Simulation summary

Q: What does r2SCAN meta-GGA give for Sc₈As₄S₃ (010) (C2/m) (terminated by Sc₄As₂S₂ over Sc₄As₂S)?
A: The work function is 3.45 eV.